Relaxed structures from a DFT study of Mn at the coincidence interface of Rh(111) with TiN(001)

They can include metastable forms and reference structures, such as a clean host or a free molecule. Learned potentials proposed many of the starting structures, and made any amorphous part.

A periodic cell (MnN44Rh95Ti44, net moment 2.4 μB), relaxed in r2SCAN with the first 38 atoms held:
184
Lattice="-2.6874 9.3093 0 -10.7495 0 0 0.4083 1.3822 21.9983" pbc="T T T"
N -6.881 10.196 18.382
Ti -6.222 1.343 18.542
N -8.317 1.757 18.542
N -1.761 2.547 18.546
Ti -3.831 2.932 18.534
N -5.904 3.469 18.491
Ti -7.936 3.831 18.547
N -10.029 4.297 18.529
N -3.457 5.067 18.523
Ti -5.543 5.539 18.524
N -7.606 6.022 18.494
N -11.761 6.814 18.474
N -5.158 7.612 18.507
Ti -7.256 8.15 18.543
N -9.307 8.539 18.509
Ti -4.852 9.744 18.547
Ti -10.439 2.173 18.62
Ti -1.404 4.754 18.635
Ti -9.648 6.369 18.592
Ti -3.11 7.27 18.577
Ti -11.348 8.917 18.623
N -2.752 9.334 18.558
Rh -2.211 2.111 20.636
Rh -3.568 4.478 20.612
Rh -7.611 6.613 20.608
Rh -4.902 6.829 20.635
Rh -8.946 8.991 20.632
Rh -7.676 2.021 20.659
Rh -6.253 4.283 20.658
Rh -3.489 9.085 20.696
Rh -4.891 2.052 20.825
Rh -9.053 4.38 20.77
Rh -6.227 9.084 20.819
Rh -2.175 6.724 20.885
Rh -10.283 2.064 21.022
Rh -0.878 4.394 21.004
Rh -10.323 6.718 20.964
Rh -11.631 9.037 21.001
Rh -6.69 4.526 0.897
Rh -8.047 6.852 0.944
Rh -8.051 2.211 0.958
Rh -5.346 2.224 0.959
Rh -2.685 2.227 1.022
Rh -9.368 4.548 1.045
Rh -4.017 4.577 0.963
Rh -5.339 6.898 0.973
Rh -9.406 9.179 0.954
Rh -6.691 9.216 0.992
Rh -10.703 6.889 1.126
Rh -2.66 6.866 1.102
Rh -12.042 9.215 1.147
Rh -4.016 9.197 1.056
Rh -10.702 2.221 1.159
Rh -1.304 4.54 1.152
Rh -5.364 3.767 3.138
Rh -6.707 6.086 3.137
Rh -6.693 1.442 3.176
Rh -4.031 1.432 3.165
Rh -1.335 1.437 3.238
Rh -8.019 3.769 3.192
Rh -2.694 3.766 3.219
Rh -9.355 6.097 3.246
Rh -4.036 6.09 3.197
Rh -8.047 8.415 3.179
Rh -5.374 8.414 3.189
Rh -9.348 1.447 3.283
Rh -10.699 3.773 3.282
Rh -12.046 6.102 3.26
Rh -10.696 8.431 3.278
Rh -2.662 8.416 3.251
Rh -2.686 0.648 5.369
Rh -10.718 0.663 5.411
Rh -5.381 0.656 5.399
Rh -6.71 2.983 5.423
Rh -4.039 2.986 5.368
Rh -1.324 2.99 5.39
Rh -8.043 5.313 5.447
Rh -5.383 5.307 5.37
Rh -2.67 5.306 5.38
Rh -6.728 7.64 5.382
Rh -4.013 7.622 5.371
Rh -12.052 7.652 5.448
Rh -8.023 0.663 5.488
Rh -9.365 2.998 5.472
Rh -10.712 5.331 5.466
Rh -9.379 7.64 5.496
Rh -2.675 2.208 7.506
Mn -4.02 4.544 7.515
Rh -1.328 4.528 7.545
Rh -2.678 6.849 7.534
Rh -5.374 6.874 7.506
Rh -6.731 9.205 7.543
Rh -4.012 9.167 7.521
Rh -10.741 2.21 7.569
Rh -5.375 2.2 7.571
Rh -6.718 4.518 7.602
Rh -12.074 9.202 7.628
Rh -8.016 2.212 7.737
Rh -9.37 4.554 7.721
Rh -10.729 6.889 7.709
Rh -8.046 6.854 7.686
Rh -9.378 9.175 7.78
Rh -3.987 1.447 9.7
Rh -1.332 1.413 9.745
Rh -2.685 3.747 9.714
Rh -5.301 3.764 9.726
Rh -4.042 6.07 9.691
Rh -5.361 8.41 9.682
Rh -9.468 1.421 9.797
Rh -10.816 3.726 9.763
Rh -6.645 6.049 9.78
Rh -1.42 6.044 9.767
Rh -2.725 8.386 9.78
Rh -10.834 8.445 10.038
Rh -7.959 8.364 10.012
Rh -6.664 1.404 10.074
Rh -8.074 3.743 10.091
Rh -9.457 6.097 10.091
Ti -1.732 2.635 12.001
Ti -3.431 5.088 12.005
Ti -5.108 7.582 11.998
Ti -4.129 0.843 12.077
Ti -8.369 1.757 12.117
Ti -5.873 3.424 12.097
Ti -10.075 4.269 12.108
Ti -7.601 5.973 12.119
Ti -11.8 6.848 12.088
Ti -2.743 9.448 12.087
N -6.269 1.331 12.187
N -7.969 3.857 12.207
N -9.676 6.373 12.201
N -7.247 8.085 12.167
Ti -9.331 8.534 12.165
N -11.379 8.92 12.178
N -10.421 2.186 12.319
N -3.803 3.004 12.303
N -1.378 4.704 12.331
N -5.511 5.528 12.289
N -3.083 7.237 12.299
N -4.784 9.783 12.282
N -6.868 10.198 14.243
Ti -6.267 1.33 14.291
N -8.34 1.74 14.276
Ti -10.425 2.174 14.334
N -1.738 2.585 14.312
Ti -3.797 3.001 14.286
N -5.893 3.43 14.267
Ti -7.976 3.857 14.311
N -10.052 4.284 14.29
Ti -1.38 4.721 14.31
N -3.447 5.12 14.305
Ti -5.518 5.546 14.292
N -7.606 5.972 14.264
Ti -9.689 6.382 14.301
N -11.76 6.821 14.276
Ti -3.09 7.247 14.294
N -5.159 7.66 14.268
Ti -7.232 8.085 14.286
N -9.318 8.511 14.26
Ti -11.403 8.924 14.315
N -2.715 9.358 14.286
Ti -4.779 9.769 14.288
N -6.267 1.327 16.414
Ti -8.344 1.736 16.412
Ti -1.739 2.582 16.444
N -3.816 3.004 16.435
Ti -5.897 3.45 16.385
N -7.974 3.861 16.432
Ti -10.05 4.278 16.439
Ti -3.442 5.107 16.442
N -5.526 5.546 16.434
Ti -7.611 6.003 16.39
N -9.682 6.402 16.434
Ti -11.759 6.819 16.434
Ti -5.158 7.637 16.405
N -7.238 8.09 16.415
Ti -9.319 8.527 16.377
Ti -2.72 9.355 16.431
N -4.793 9.767 16.438
Ti -6.866 10.188 16.359
N -10.415 2.16 16.482
N -1.373 4.692 16.478
N -3.085 7.231 16.457
N -11.395 8.939 16.451

A periodic cell (MnN44Rh95Ti44, net moment 2.6 μB), relaxed in r2SCAN with the first 38 atoms held:
184
Lattice="-2.6874 9.3093 0 -10.7495 0 0 0.4083 1.3822 21.9983" pbc="T T T"
N -6.881 10.196 18.382
Ti -6.222 1.343 18.542
N -8.317 1.757 18.542
N -1.761 2.547 18.546
Ti -3.831 2.932 18.534
N -5.904 3.469 18.491
Ti -7.936 3.831 18.547
N -10.029 4.297 18.529
N -3.457 5.067 18.523
Ti -5.543 5.539 18.524
N -7.606 6.022 18.494
N -11.761 6.814 18.474
N -5.158 7.612 18.507
Ti -7.256 8.15 18.543
N -9.307 8.539 18.509
Ti -4.852 9.744 18.547
Ti -10.439 2.173 18.62
Ti -1.404 4.754 18.635
Ti -9.648 6.369 18.592
Ti -3.11 7.27 18.577
Ti -11.348 8.917 18.623
N -2.752 9.334 18.558
Rh -2.211 2.111 20.636
Rh -3.568 4.478 20.612
Rh -7.611 6.613 20.608
Rh -4.902 6.829 20.635
Rh -8.946 8.991 20.632
Rh -7.676 2.021 20.659
Rh -6.253 4.283 20.658
Rh -3.489 9.085 20.696
Rh -4.891 2.052 20.825
Rh -9.053 4.38 20.77
Rh -6.227 9.084 20.819
Rh -2.175 6.724 20.885
Rh -10.283 2.064 21.022
Rh -0.878 4.394 21.004
Rh -10.323 6.718 20.964
Rh -11.631 9.037 21.001
Rh -6.69 4.527 0.898
Rh -8.047 6.849 0.938
Rh -8.051 2.21 0.957
Rh -5.345 2.225 0.965
Rh -2.684 2.226 1.024
Rh -9.367 4.548 1.046
Rh -4.016 4.577 0.956
Rh -5.342 6.897 0.979
Rh -9.401 9.18 0.961
Rh -6.687 9.214 0.987
Rh -10.699 6.888 1.121
Rh -2.658 6.864 1.102
Rh -12.042 9.213 1.148
Rh -4.018 9.195 1.054
Rh -10.701 2.221 1.158
Rh -1.304 4.541 1.153
Rh -5.363 3.761 3.129
Rh -6.693 1.44 3.177
Rh -4.03 1.432 3.173
Rh -1.333 1.433 3.237
Rh -8.018 3.769 3.191
Rh -2.691 3.766 3.219
Rh -9.352 6.097 3.246
Rh -6.701 6.085 3.151
Rh -4.036 6.093 3.196
Rh -8.048 8.417 3.169
Rh -5.374 8.415 3.191
Rh -2.653 8.422 3.237
Rh -9.345 1.449 3.283
Rh -10.695 3.771 3.28
Rh -12.052 6.096 3.271
Rh -10.693 8.427 3.277
Rh -2.681 0.638 5.371
Rh -10.715 0.661 5.409
Rh -5.376 0.653 5.405
Rh -6.71 2.979 5.419
Rh -4.038 2.979 5.367
Rh -1.316 2.985 5.386
Rh -5.38 5.311 5.362
Rh -2.669 5.312 5.375
Rh -6.721 7.634 5.394
Rh -4.012 7.629 5.373
Rh -12.05 7.655 5.444
Rh -8.021 0.657 5.486
Rh -9.359 2.996 5.468
Rh -10.704 5.33 5.467
Rh -8.036 5.315 5.451
Rh -9.371 7.643 5.499
Rh -2.668 2.195 7.505
Rh -4.019 4.548 7.497
Rh -1.33 4.527 7.544
Rh -2.661 6.846 7.529
Mn -5.376 6.873 7.52
Rh -6.723 9.197 7.548
Rh -4.017 9.175 7.519
Rh -10.73 2.217 7.569
Rh -5.377 2.21 7.574
Rh -6.707 4.518 7.606
Rh -12.075 9.198 7.622
Rh -8.016 2.207 7.73
Rh -9.363 4.545 7.721
Rh -8.052 6.849 7.694
Rh -10.723 6.885 7.711
Rh -9.367 9.179 7.778
Rh -3.981 1.442 9.699
Rh -2.673 3.742 9.714
Rh -5.304 3.763 9.734
Rh -4.042 6.083 9.684
Rh -5.351 8.394 9.676
Rh -9.464 1.416 9.793
Rh -1.33 1.416 9.752
Rh -10.813 3.73 9.759
Rh -1.408 6.043 9.772
Rh -6.637 6.061 9.78
Rh -2.726 8.387 9.762
Rh -10.83 8.443 10.034
Rh -7.944 8.357 10.016
Rh -6.654 1.406 10.072
Rh -8.071 3.744 10.089
Rh -9.454 6.097 10.097
Ti -1.731 2.636 12.019
Ti -3.435 5.084 11.953
Ti -4.132 0.845 12.076
Ti -8.372 1.757 12.115
Ti -5.873 3.426 12.102
Ti -10.074 4.27 12.102
Ti -7.604 5.973 12.122
Ti -11.806 6.848 12.099
Ti -5.109 7.586 12.051
Ti -2.745 9.448 12.072
N -6.271 1.331 12.187
N -7.971 3.858 12.207
N -9.677 6.374 12.203
N -7.251 8.088 12.165
Ti -9.333 8.534 12.163
N -11.382 8.919 12.178
N -10.422 2.188 12.32
N -3.806 3.005 12.306
N -1.381 4.708 12.332
N -5.514 5.531 12.287
N -3.083 7.23 12.296
N -4.786 9.785 12.282
N -6.87 10.2 14.244
Ti -6.268 1.33 14.292
N -8.341 1.74 14.275
Ti -10.424 2.173 14.334
N -1.739 2.587 14.31
Ti -3.799 3.005 14.286
N -5.894 3.431 14.268
Ti -7.978 3.858 14.311
N -10.053 4.284 14.291
Ti -1.383 4.721 14.307
N -3.447 5.12 14.312
Ti -5.515 5.542 14.295
N -7.608 5.972 14.263
Ti -9.69 6.381 14.301
N -11.761 6.822 14.277
Ti -3.089 7.245 14.298
N -5.16 7.661 14.264
Ti -7.237 8.086 14.286
N -9.32 8.512 14.26
Ti -11.405 8.927 14.314
N -2.717 9.358 14.286
Ti -4.778 9.772 14.289
N -6.267 1.327 16.414
Ti -8.345 1.736 16.412
Ti -1.739 2.582 16.443
N -3.817 3.005 16.435
Ti -5.898 3.451 16.386
N -7.975 3.862 16.432
Ti -10.05 4.277 16.44
Ti -3.442 5.107 16.447
N -5.526 5.545 16.435
Ti -7.612 6.004 16.389
N -9.683 6.402 16.434
Ti -11.76 6.82 16.433
Ti -5.158 7.638 16.398
N -7.24 8.091 16.415
Ti -9.32 8.528 16.378
Ti -2.72 9.356 16.433
N -4.794 9.768 16.439
Ti -6.867 10.188 16.359
N -10.415 2.161 16.482
N -1.374 4.692 16.478
N -3.085 7.231 16.458
N -11.396 8.94 16.451

A periodic cell (MnN44Rh95Ti44, net moment 2.5 μB), relaxed in r2SCAN with the first 38 atoms held:
184
Lattice="-2.6874 9.3093 0 -10.7495 0 0 0.4083 1.3822 21.9983" pbc="T T T"
N -6.881 10.196 18.382
Ti -6.222 1.343 18.542
N -8.317 1.757 18.542
N -1.761 2.547 18.546
Ti -3.831 2.932 18.534
N -5.904 3.469 18.491
Ti -7.936 3.831 18.547
N -10.029 4.297 18.529
N -3.457 5.067 18.523
Ti -5.543 5.539 18.524
N -7.606 6.022 18.494
N -11.761 6.814 18.474
N -5.158 7.612 18.507
Ti -7.256 8.15 18.543
N -9.307 8.539 18.509
Ti -4.852 9.744 18.547
Ti -10.439 2.173 18.62
Ti -1.404 4.754 18.635
Ti -9.648 6.369 18.592
Ti -3.11 7.27 18.577
Ti -11.348 8.917 18.623
N -2.752 9.334 18.558
Rh -2.211 2.111 20.636
Rh -3.568 4.478 20.612
Rh -7.611 6.613 20.608
Rh -4.902 6.829 20.635
Rh -8.946 8.991 20.632
Rh -7.676 2.021 20.659
Rh -6.253 4.283 20.658
Rh -3.489 9.085 20.696
Rh -4.891 2.052 20.825
Rh -9.053 4.38 20.77
Rh -6.227 9.084 20.819
Rh -2.175 6.724 20.885
Rh -10.283 2.064 21.022
Rh -0.878 4.394 21.004
Rh -10.323 6.718 20.964
Rh -11.631 9.037 21.001
Rh -6.691 4.527 0.905
Rh -8.052 6.85 0.939
Rh -8.052 2.209 0.957
Rh -5.347 2.222 0.959
Rh -2.687 2.226 1.027
Rh -4.018 4.578 0.956
Rh -5.344 6.899 0.979
Rh -9.406 9.179 0.955
Rh -6.692 9.214 0.987
Rh -9.372 4.548 1.052
Rh -10.703 6.891 1.123
Rh -2.659 6.867 1.103
Rh -12.044 9.214 1.148
Rh -4.018 9.196 1.054
Rh -10.702 2.219 1.157
Rh -1.307 4.542 1.151
Rh -5.37 3.768 3.126
Rh -6.707 6.084 3.148
Rh -6.695 1.44 3.177
Rh -4.032 1.437 3.175
Rh -1.338 1.435 3.237
Rh -8.021 3.767 3.192
Rh -2.694 3.762 3.219
Rh -9.358 6.1 3.247
Rh -4.036 6.089 3.197
Rh -8.048 8.416 3.178
Rh -5.376 8.411 3.178
Rh -9.352 1.448 3.286
Rh -10.691 3.776 3.269
Rh -12.055 6.094 3.273
Rh -10.7 8.428 3.278
Rh -2.664 8.419 3.252
Rh -10.727 0.668 5.416
Rh -5.381 0.658 5.405
Rh -2.689 0.654 5.374
Rh -6.718 2.981 5.418
Rh -4.045 2.978 5.369
Rh -1.328 2.982 5.392
Rh -8.05 5.309 5.447
Rh -5.387 5.312 5.364
Rh -2.669 5.299 5.376
Rh -6.731 7.642 5.377
Rh -4.018 7.632 5.37
Rh -12.055 7.654 5.449
Rh -8.03 0.664 5.492
Rh -9.374 2.996 5.473
Rh -10.712 5.326 5.466
Rh -9.38 7.644 5.498
Mn -2.669 2.204 7.524
Rh -4.025 4.54 7.497
Rh -1.338 4.532 7.546
Rh -2.671 6.836 7.533
Rh -5.382 6.883 7.503
Rh -6.727 9.195 7.543
Rh -4.017 9.177 7.524
Rh -10.743 2.208 7.576
Rh -5.388 2.195 7.569
Rh -6.712 4.521 7.602
Rh -12.084 9.194 7.63
Rh -8.024 2.217 7.736
Rh -9.372 4.557 7.72
Rh -8.056 6.849 7.687
Rh -10.726 6.889 7.71
Rh -9.378 9.177 7.783
Rh -3.976 1.444 9.694
Rh -5.307 3.75 9.728
Rh -2.685 3.734 9.715
Rh -4.041 6.075 9.691
Rh -5.362 8.408 9.686
Rh -9.468 1.417 9.802
Rh -1.336 1.412 9.752
Rh -10.827 3.724 9.761
Rh -1.413 6.044 9.774
Rh -6.653 6.053 9.776
Rh -2.722 8.378 9.773
Rh -10.832 8.446 10.038
Rh -7.962 8.361 10.017
Rh -6.662 1.401 10.07
Rh -8.072 3.744 10.086
Rh -9.459 6.097 10.094
Ti -3.434 5.088 11.959
Ti -5.108 7.582 12.011
Ti -4.13 0.843 12.072
Ti -8.367 1.757 12.121
Ti -1.728 2.639 12.056
Ti -5.87 3.424 12.103
Ti -10.069 4.27 12.1
Ti -7.601 5.973 12.118
Ti -11.801 6.847 12.1
Ti -2.742 9.449 12.075
N -6.266 1.331 12.187
N -7.969 3.857 12.206
N -9.674 6.373 12.201
N -7.248 8.085 12.165
Ti -9.331 8.535 12.167
N -11.378 8.919 12.181
N -10.417 2.184 12.315
N -3.803 3.005 12.299
N -1.383 4.712 12.328
N -5.508 5.527 12.292
N -3.08 7.236 12.299
N -4.781 9.784 12.277
N -6.867 10.199 14.242
Ti -6.265 1.328 14.293
N -8.339 1.74 14.276
Ti -10.421 2.173 14.335
N -1.738 2.587 14.304
Ti -3.799 3.005 14.287
N -5.892 3.431 14.268
Ti -7.976 3.859 14.312
N -10.052 4.284 14.288
Ti -1.381 4.724 14.31
N -3.446 5.121 14.312
Ti -5.515 5.546 14.293
N -7.605 5.972 14.264
Ti -9.687 6.381 14.302
N -11.76 6.822 14.277
Ti -3.09 7.247 14.295
N -5.159 7.66 14.266
Ti -7.232 8.086 14.285
N -9.318 8.511 14.261
Ti -11.403 8.926 14.315
N -2.715 9.358 14.286
Ti -4.78 9.768 14.288
N -6.266 1.327 16.414
Ti -8.345 1.737 16.411
Ti -1.739 2.582 16.438
N -3.817 3.005 16.435
Ti -5.896 3.45 16.386
N -7.973 3.862 16.433
Ti -10.049 4.278 16.438
Ti -3.442 5.107 16.446
N -5.525 5.546 16.435
Ti -7.611 6.003 16.391
N -9.682 6.402 16.434
Ti -11.759 6.819 16.434
Ti -5.157 7.639 16.404
N -7.238 8.09 16.414
Ti -9.319 8.528 16.378
Ti -2.72 9.355 16.432
N -4.793 9.767 16.438
Ti -6.866 10.188 16.358
N -10.414 2.161 16.481
N -1.373 4.693 16.477
N -3.085 7.231 16.457
N -11.395 8.94 16.451

A periodic cell (MnN44Rh95Ti44, net moment 2.5 μB), relaxed in r2SCAN with the first 38 atoms held:
184
Lattice="-2.6874 9.3093 0 -10.7495 0 0 0.4083 1.3822 21.9983" pbc="T T T"
N -6.881 10.196 18.382
Ti -6.222 1.343 18.542
N -8.317 1.757 18.542
N -1.761 2.547 18.546
Ti -3.831 2.932 18.534
N -5.904 3.469 18.491
Ti -7.936 3.831 18.547
N -10.029 4.297 18.529
N -3.457 5.067 18.523
Ti -5.543 5.539 18.524
N -7.606 6.022 18.494
N -11.761 6.814 18.474
N -5.158 7.612 18.507
Ti -7.256 8.15 18.543
N -9.307 8.539 18.509
Ti -4.852 9.744 18.547
Ti -10.439 2.173 18.62
Ti -1.404 4.754 18.635
Ti -9.648 6.369 18.592
Ti -3.11 7.27 18.577
Ti -11.348 8.917 18.623
N -2.752 9.334 18.558
Rh -2.211 2.111 20.636
Rh -3.568 4.478 20.612
Rh -7.611 6.613 20.608
Rh -4.902 6.829 20.635
Rh -8.946 8.991 20.632
Rh -7.676 2.021 20.659
Rh -6.253 4.283 20.658
Rh -3.489 9.085 20.696
Rh -4.891 2.052 20.825
Rh -9.053 4.38 20.77
Rh -6.227 9.084 20.819
Rh -2.175 6.724 20.885
Rh -10.283 2.064 21.022
Rh -0.878 4.394 21.004
Rh -10.323 6.718 20.964
Rh -11.631 9.037 21.001
Rh -6.691 4.527 0.899
Rh -8.049 6.852 0.94
Rh -8.052 2.211 0.966
Rh -5.344 2.222 0.963
Rh -2.685 2.228 1.021
Rh -9.368 4.551 1.046
Rh -4.016 4.579 0.963
Rh -5.342 6.899 0.972
Rh -9.404 9.179 0.954
Rh -6.689 9.212 0.986
Rh -10.701 6.891 1.123
Rh -2.657 6.868 1.102
Rh -12.041 9.213 1.145
Rh -4.017 9.196 1.058
Rh -10.702 2.223 1.156
Rh -1.302 4.542 1.153
Rh -5.366 3.767 3.135
Rh -6.703 6.087 3.146
Rh -6.693 1.441 3.176
Rh -4.035 1.442 3.163
Rh -1.333 1.434 3.235
Rh -8.02 3.771 3.193
Rh -2.689 3.763 3.219
Rh -9.357 6.099 3.245
Rh -4.036 6.086 3.183
Rh -8.045 8.417 3.18
Rh -5.373 8.42 3.189
Rh -9.341 1.452 3.272
Rh -10.697 3.771 3.282
Rh -12.054 6.099 3.272
Rh -10.699 8.43 3.279
Rh -2.663 8.42 3.251
Rh -2.69 0.649 5.368
Rh -10.725 0.661 5.417
Rh -5.383 0.66 5.398
Rh -6.716 2.979 5.42
Rh -4.041 2.987 5.367
Rh -1.319 2.978 5.389
Rh -8.045 5.316 5.447
Rh -5.385 5.317 5.358
Rh -2.668 5.313 5.373
Rh -6.726 7.646 5.383
Rh -4.016 7.639 5.374
Rh -8.03 0.666 5.492
Rh -9.367 2.995 5.469
Rh -10.71 5.331 5.467
Rh -9.381 7.648 5.501
Rh -12.058 7.662 5.452
Rh -2.675 2.202 7.504
Rh -1.329 4.521 7.545
Rh -4.028 4.557 7.494
Rh -5.373 6.879 7.503
Rh -2.67 6.852 7.533
Rh -6.735 9.193 7.541
Mn -4.009 9.18 7.539
Rh -10.743 2.216 7.57
Rh -5.374 2.202 7.571
Rh -6.715 4.52 7.604
Rh -12.079 9.199 7.633
Rh -8.019 2.225 7.735
Rh -9.366 4.559 7.718
Rh -10.73 6.886 7.711
Rh -8.05 6.853 7.692
Rh -9.38 9.185 7.781
Rh -3.98 1.435 9.694
Rh -1.337 1.4 9.748
Rh -2.677 3.748 9.713
Rh -5.306 3.757 9.727
Rh -4.039 6.08 9.69
Rh -5.344 8.408 9.677
Rh -9.474 1.417 9.799
Rh -10.818 3.731 9.763
Rh -1.408 6.043 9.771
Rh -6.652 6.054 9.783
Rh -2.719 8.391 9.766
Rh -10.828 8.447 10.038
Rh -7.954 8.364 10.011
Rh -6.656 1.406 10.072
Rh -8.073 3.746 10.091
Rh -9.452 6.104 10.092
Ti -1.733 2.639 11.999
Ti -3.433 5.086 11.967
Ti -5.109 7.579 12.025
Ti -4.131 0.844 12.081
Ti -8.365 1.755 12.117
Ti -5.871 3.425 12.099
Ti -10.073 4.269 12.106
Ti -7.601 5.972 12.125
Ti -11.801 6.848 12.094
Ti -2.74 9.447 12.112
N -6.268 1.331 12.186
N -7.969 3.857 12.207
N -9.674 6.372 12.201
N -7.245 8.085 12.166
Ti -9.329 8.531 12.165
N -11.378 8.917 12.179
N -10.422 2.186 12.313
N -3.804 3.004 12.305
N -1.38 4.71 12.333
N -5.509 5.525 12.291
N -3.08 7.236 12.298
N -4.78 9.786 12.27
N -6.868 10.199 14.242
Ti -6.265 1.329 14.292
N -8.34 1.74 14.275
Ti -10.425 2.175 14.335
N -1.738 2.587 14.309
Ti -3.796 3.004 14.285
N -5.892 3.43 14.268
Ti -7.977 3.856 14.312
N -10.052 4.284 14.289
Ti -1.381 4.721 14.307
N -3.446 5.12 14.312
Ti -5.516 5.543 14.294
N -7.606 5.971 14.265
Ti -9.689 6.38 14.302
N -11.759 6.821 14.277
Ti -3.091 7.242 14.297
N -5.158 7.66 14.265
Ti -7.233 8.085 14.286
N -9.318 8.51 14.261
Ti -11.4 8.926 14.315
N -2.715 9.358 14.285
Ti -4.781 9.771 14.289
N -6.266 1.327 16.414
Ti -8.344 1.736 16.411
Ti -1.739 2.583 16.444
N -3.816 3.004 16.435
Ti -5.897 3.449 16.387
N -7.974 3.861 16.432
Ti -10.049 4.277 16.439
Ti -3.441 5.107 16.446
N -5.525 5.545 16.435
Ti -7.611 6.003 16.39
N -9.682 6.402 16.434
Ti -11.759 6.819 16.434
Ti -5.157 7.638 16.401
N -7.239 8.09 16.415
Ti -9.319 8.528 16.378
Ti -2.72 9.355 16.427
N -4.793 9.768 16.438
Ti -6.865 10.188 16.358
N -10.415 2.161 16.481
N -1.373 4.692 16.479
N -3.084 7.231 16.458
N -11.394 8.939 16.451
